Crystal, System, Theory, Remark, Adsorbed-product state energy with respect to the isolated reactants [eV]
"model native oxide of W: a-WO3, 4.1 OH nm⁻²", "reaction O-H* + Ru(tmm)(CO)3 → O-Ru(CO)3(tmm·H)* (Ru(tmm)(CO)3 = tricarbonyl(trimethylenemethane)ruthenium) at a full inhibitor layer of trimethoxy(propyl)silane (bound by Si(nPr)(OMe)3 + H* → SiC5H13O2* + CH4O; 2.0 per nm²), less one molecule per cell,, surface cell area 1.46 nm²", optB88-vdW//r2SCAN+rVV10, not checked against measurements; one patch of a glass that a learned potential made, -0.77